Computed values

PoSe [#123] by r²SCAN (remark: doubtful: the cell and its end members may not have kept one structure) => energy of mixing from Po and Se in the Pm-3m structure -56.32 meV/atom
Po3Se [#229] by RPA@r2SCAN => energy of mixing from Po and Se in the Pm-3m structure 6.364 meV/atom
PoSe3 [#229] by r2SCAN+SOC (remark: doubtful: it includes the strain energy of another functional's geometry) => energy of mixing from Po and Se in the Pm-3m structure -25.28 meV/atom